When tin dioxide (space group #65) is calculated with HSE, the theoretical bandgap is 0.75 eV. As measured, SnO2 (rutile, P42/mnm) has a band gap of 3.6 eV (direct, low temperature).
We ran r²SCAN on LiLaTiO4 (space group P4/nmm) and found that its magnetic moment is 0.00 Bohr magnetons per atom.
We ran optB86b-vdW on lutetium oxychloride (space group #59) and found that its E_exf per unit area is 14.8 meV/Å².
We ran GGA-PBE on Pb5O2F6 (space group #8) and found that its formation energy from the elements is -1.93 eV atom⁻¹.